First-principles data

monoclinic Ga2O3, Fe–Be defect pair (Fe_{Ga}–Be_{Ga}), charge +1, at a 4-fold site of Ga and a 6-fold site of Ga, C1 symmetry, local vibrational mode: the 2nd highest of 2
functional: RPBE at r2SCAN's lattice
remark: its lab check passed, but had no case like this; may lie within the host's longitudinal optical band
harmonic wavenumber: 859 cm-1

unsupported (100) nanosheet comprising 6 cationic layers of orthorhombic Pca21-HfO2, polar axis c, 1×2 cell, bare, doped with 1 La for Hf and 1 F for O per 51 Å² cell, dopants in the second cation layer
functional: one-shot HSE06 on r2SCAN+rVV10 orbitals and geometries
remark: the same calculation in r2SCAN+rVV10 missed its lab check
segregation energy from the film's middle (negative if favorable): -0.225 eV per La

Ir(111) surface with a 1/4 ML (2×2) oxygen overlayer in fcc hollow sites, intact adsorbed PCl3, coverage 0.98 per nm²
functional: r2SCAN on r2SCAN+rVV10 geometries
remark: at best metastable, as a reacted form is lower
work function with the adsorbate: 5.34 eV

indium zinc oxide (amorphous, 2 In per 1 Zn), In atom (bonded to 6 O; to 5 O without the defect; 3.61 Å from the defect) at an O vacancy (charge 0; the missing O was bonded to 3 In and 1 Zn; nearest metals In at 1.2 Å, In at 2.2 Å, In at 2.4 Å, Zn at 2.6 Å and In at 3.6 Å)
functional: LAK on r2SCAN geometries
remark: such values missed their lab check, which had only other elements; a learned potential made the glass; it may ionize in a larger cell
quadrupole coupling C_Q of ¹¹⁵In: 135 MHz

amorphous In-Ga oxide (In:Ga = 1:5), O atom (bonded to 3 Ga; 3.25 Å from the defect) at an O vacancy with one H 2.9 Å away (charge -1; as H on metal; the missing O was bonded to 4 Ga; the metals nearest to the vacant site are Ga at 1.4 Å, Ga at 1.5 Å, Ga at 2.4 Å, Ga at 3.5 Å and Ga at 3.8 Å)
functional: r²SCAN
remark: such values missed their lab check; a learned potential made the glass; metals trap two of the electrons, and in HSE06 such forms are almost never as stable as charge +1
quadrupole coupling C_Q of ¹⁷O: 6.09 MHz
field-gradient asymmetry η: 0.28

a-InGaZnO4 surface at a coverage of 6.9 OH/nm², band of the O-H stretch of OH bonded to two Ga (one mode per cell) at the reacting site after the step O-GaMe2* + H2O → O-GaMe(OH)* + CH4 (earlier: GaMe3 binds at O-H and loses Me as CH4), 1.2 nm² cell
functional: GGA-PBEsol
remark: such values missed their lab check in r2SCAN+rVV10; one small patch, and a learned potential made the glass; the product may have lower forms
harmonic wavenumber: 3706 cm-1

surface-chlorinated monoclinic HfO2(-111) (Cl coverage: 9.2 atoms/nm²), reaction Hf(OiPr)2* + Cl* + iPrOH(g) → Hf(OiPr)3* + HCl(g) at a top Hf atom (originally bonded to 4 O and 3 Cl), 1.31 nm² cell
functional: r2SCAN+rVV10
remark: not checked against measurements; includes the strain of a crowded layer; may include a rearrangement of the surface
reaction energy of the ligand's uptake: -0.06 eV

holmium-doped Hf0.5Zr0.5O2 in the polar Pca2_1 phase, Ho on 6.25% of cation sites with compensating V_O on 1.56% of O sites, stress-free, one quasi-random Hf15Zr15Ho2O63 cell, uniform polarization reversal through the tetragonal structure
functional: HSE06 on r2SCAN+rVV10 geometries
remark: 4f levels left out
calculated band gap (at the transition state): 5.30 eV